substitutional Cl at the O site in amorphous InGaZnO4 quenched at 3 K/ps, original O-site coordination: 1 Zn + 2 In at 1.99, 2.03 and 2.05 Å, respectively; HISS (remark: a learned potential made the glass; not checked against measurements; one site in one model; includes a lasting rearrangement of the glass); (-1/+1) CTL below the CBM: -0.49 eV